argutite (germanium dioxide), point defect Fe_{Ge}, N↑ − N↓ equivalent to 2 μB at q = 0 and 3 μB at q = -1, higher-lying local minimum at q = -1 by HISS (remark: a lower electronic state was found; such values missed their lab check) -> structural relaxation energy of the q = 0 state from the atomic positions of the q = -1 state 1.15 eV, Huang–Rhys factor in charge state 0, starting from the geometry of charge state -1 16, effective harmonic phonon energy of the q = 0 potential energy curve in the 0/-1 configuration coordinate diagram 65 meV, structural relaxation energy of the q = -1 state from the atomic positions of the q = 0 state 1.26 eV, Huang–Rhys factor in charge state -1, starting from the geometry of charge state 0 18, effective harmonic phonon energy of the q = -1 potential energy curve in the 0/-1 configuration coordinate diagram 67 meV
α-quartz silica, Zr_{Si}-Hᵢ associate, N↑ − N↓ equivalent to 1 μB at q = 0 and 0 μB at q = -1, higher-lying local minimum at q = -1 by HISS (remark: one charge is never the lowest (negative U); such values missed their lab check) -> structural relaxation energy of the q = 0 state from the atomic positions of the q = -1 state 3.25 eV, structural relaxation energy of the q = -1 state from the atomic positions of the q = 0 state 3.05 eV
ordered Hf₀.₅Zr₀.₅O₂ (space group Pc), F_{O}-Hᵢ associate, O site, 1 Hf + 2 Zr neighbours at a mean 2.11 Å, net moment 0 μB at charge 0 and 1 μB at charge -1 by HISS (remark: one charge is never the lowest (negative U); from an extrapolated curve; such values missed their lab check) -> structural relaxation energy of the q = -1 state from the atomic positions of the q = 0 state 0.99 eV, Huang–Rhys factor in charge state -1, starting from the geometry of charge state 0 29
aluminum nitride, point defect Re_{Al}, N↑ − N↓ equivalent to 1 μB at q = -1 and 0 μB at q = -2, higher-lying local minimum at q = -1 by r2SCAN (remark: a lower electronic state was found; such values missed their lab check) -> structural relaxation energy of the q = -1 state from the atomic positions of the q = -2 state 0.86 eV, Huang–Rhys factor in charge state -1, starting from the geometry of charge state -2 30, effective harmonic phonon energy of the q = -1 potential energy curve in the -1/-2 configuration coordinate diagram 24 meV, structural relaxation energy of the q = -2 state from the atomic positions of the q = -1 state 0.89 eV, Huang–Rhys factor in charge state -2, starting from the geometry of charge state -1 29, effective harmonic phonon energy of the q = -2 potential energy curve in the -1/-2 configuration coordinate diagram 25 meV
gallium nitride, Ge_{Ga}-V_{N} associate, total magnetization (μB): 1 for q = +1, 0 for q = 0 by HISS (remark: such values missed their lab check) -> structural relaxation energy of the q = +1 state from the atomic positions of the q = 0 state 0.65 eV, Huang–Rhys factor in charge state +1, starting from the geometry of charge state 0 18, effective harmonic phonon energy of the q = +1 potential energy curve in the +1/0 configuration coordinate diagram 30 meV, structural relaxation energy of the q = 0 state from the atomic positions of the q = +1 state 0.65 eV, Huang–Rhys factor in charge state 0, starting from the geometry of charge state +1 18, effective harmonic phonon energy of the q = 0 potential energy curve in the +1/0 configuration coordinate diagram 31 meV
silicon, Ge_{Si}-Te_{Si} associate, total magnetization (μB): 1 for q = +1, 0 for q = 0 by HISS (remark: depends on the cell's size; such values missed their lab check) -> structural relaxation energy of the q = +1 state from the atomic positions of the q = 0 state 0.01 eV, Huang–Rhys factor in charge state +1, starting from the geometry of charge state 0 0.50, effective harmonic phonon energy of the q = +1 potential energy curve in the +1/0 configuration coordinate diagram 29 meV, structural relaxation energy of the q = 0 state from the atomic positions of the q = +1 state 0.01 eV, Huang–Rhys factor in charge state 0, starting from the geometry of charge state +1 0.48, effective harmonic phonon energy of the q = 0 potential energy curve in the +1/0 configuration coordinate diagram 28 meV
tetragonal strontium titanate (space group I4/mcm), point defect Re_{Ti}, total magnetization (μB): 0 for q = +3, 1 for q = +2 by HSE06 (remark: depends on the cell's size; may include a distortion of the host itself; such values missed their lab check) -> structural relaxation energy of the q = +3 state from the atomic positions of the q = +2 state 0.96 eV, Huang–Rhys factor in charge state +3, starting from the geometry of charge state +2 18, effective harmonic phonon energy of the q = +3 potential energy curve in the +3/+2 configuration coordinate diagram 44 meV, structural relaxation energy of the q = +2 state from the atomic positions of the q = +3 state 0.94 eV, Huang–Rhys factor in charge state +2, starting from the geometry of charge state +3 18, effective harmonic phonon energy of the q = +2 potential energy curve in the +3/+2 configuration coordinate diagram 43 meV
alpha-alumina (space group R3̄c), La_{Al}-V_{O} associate, N↑ − N↓ equivalent to 0 μB at q = +2 and 1 μB at q = +1, higher-lying local minimum at q = +1 by r2SCAN (remark: such values missed their lab check) -> structural relaxation energy of the q = +2 state from the atomic positions of the q = +1 state 1.43 eV, Huang–Rhys factor in charge state +2, starting from the geometry of charge state +1 25, effective harmonic phonon energy of the q = +2 potential energy curve in the +2/+1 configuration coordinate diagram 48 meV, structural relaxation energy of the q = +1 state from the atomic positions of the q = +2 state 1.41 eV, Huang–Rhys factor in charge state +1, starting from the geometry of charge state +2 24, effective harmonic phonon energy of the q = +1 potential energy curve in the +2/+1 configuration coordinate diagram 49 meV
germanium, Ga_{Ge}-In_{Ge} associate, total magnetization (μB): 0 for q = 0, 1 for q = -1 by HISS (remark: the pair isn't bound at some charges; such values missed their lab check) -> structural relaxation energy of the q = 0 state from the atomic positions of the q = -1 state 0.15 eV, Huang–Rhys factor in charge state 0, starting from the geometry of charge state -1 12, effective harmonic phonon energy of the q = 0 potential energy curve in the 0/-1 configuration coordinate diagram 13 meV, structural relaxation energy of the q = -1 state from the atomic positions of the q = 0 state 0.25 eV, Huang–Rhys factor in charge state -1, starting from the geometry of charge state 0 13, effective harmonic phonon energy of the q = -1 potential energy curve in the 0/-1 configuration coordinate diagram 19 meV
CuAu-ordered Ga₀.₅Al₀.₅As (space group P4̄m2), point defect Ni_{Al}, ordered alloy by r2SCAN with HSE06 band edges (remark: unreliable, as a larger cell changes the relaxation energy greatly; this method missed its lab check on levels) -> structural relaxation energy after a defect of charge 0 captures an electron 0.06 eV
gallium arsenide, C_{As}-V_{As} associate, total magnetization (μB): 1 for q = +1, 0 for q = 0 by r2SCAN (remark: one charge is never the lowest (negative U); one charge would lose its carrier to a band; such values missed their lab check) -> structural relaxation energy of the q = 0 state from the atomic positions of the q = +1 state 0.63 eV
zinc-blende GaP (space group F-43m), Ti on Ga's site, net spin 0 μB at charge +1 and 1 μB at charge 0 by HISS (remark: such values missed their lab check) -> structural relaxation energy of the q = +1 state from the atomic positions of the q = 0 state 0.19 eV, Huang–Rhys factor in charge state +1, starting from the geometry of charge state 0 6.0, effective harmonic phonon energy of the q = +1 potential energy curve in the +1/0 configuration coordinate diagram 30 meV, structural relaxation energy of the q = 0 state from the atomic positions of the q = +1 state 0.19 eV, Huang–Rhys factor in charge state 0, starting from the geometry of charge state +1 6.1, effective harmonic phonon energy of the q = 0 potential energy curve in the +1/0 configuration coordinate diagram 31 meV
bixbyite In2O3 (space group Ia-3), As on O's site, net spin 0 μB at charge +3 and 1 μB at charge +2, in a metastable form at charge +3 by HISS (remark: it has rearranged away from the named sites; a lower electronic state was found; one charge is never the lowest (negative U); from an extrapolated curve; such values missed their lab check) -> structural relaxation energy of the q = +2 state from the atomic positions of the q = +3 state 2.06 eV
rutile TiO2 (space group P42/mnm), F on O's site, net spin 0 μB at charge +1 and 1 μB at charge 0 by HSE06 (remark: depends on the cell's size; such values missed their lab check) -> structural relaxation energy of the q = +1 state from the atomic positions of the q = 0 state 1.07 eV, Huang–Rhys factor in charge state +1, starting from the geometry of charge state 0 29, effective harmonic phonon energy of the q = +1 potential energy curve in the +1/0 configuration coordinate diagram 31 meV, effective harmonic phonon energy of the q = 0 potential energy curve in the +1/0 configuration coordinate diagram 29 meV
monoclinic gallium oxide, point defect Sr_{Ga}, 6-fold O-coordinated Ga site, mean distance 2.00 Å, total magnetic moment 2 μB for q = +1 and 1 μB for q = 0, metastable configuration for q = 0 by HISS (remark: the same atoms are lower as another defect; such values missed their lab check) -> structural relaxation energy of the q = +1 state from the atomic positions of the q = 0 state 1.28 eV, Huang–Rhys factor in charge state +1, starting from the geometry of charge state 0 38, effective harmonic phonon energy of the q = +1 potential energy curve in the +1/0 configuration coordinate diagram 29 meV, structural relaxation energy of the q = 0 state from the atomic positions of the q = +1 state 1.50 eV, Huang–Rhys factor in charge state 0, starting from the geometry of charge state +1 38, effective harmonic phonon energy of the q = 0 potential energy curve in the +1/0 configuration coordinate diagram 35 meV
zinc-blende SiGe (space group F-43m), P on Ge's site next to a vacancy of Si, an ordered alloy, net spin 1 μB at charge 0 and 2 μB at charge -1 by r2SCAN (remark: the spin is unsure; such values missed their lab check) -> structural relaxation energy of the q = 0 state from the atomic positions of the q = -1 state 0.06 eV, Huang–Rhys factor in charge state 0, starting from the geometry of charge state -1 7.1, effective harmonic phonon energy of the q = 0 potential energy curve in the 0/-1 configuration coordinate diagram 9 meV, structural relaxation energy of the q = -1 state from the atomic positions of the q = 0 state 0.11 eV, Huang–Rhys factor in charge state -1, starting from the geometry of charge state 0 11, effective harmonic phonon energy of the q = -1 potential energy curve in the 0/-1 configuration coordinate diagram 10 meV